{"compound": "Ac1 Ni1 Si3", "space_group": "#107", "method": "r2SCAN", "net magnetic moment [μB per atom]": 0.00}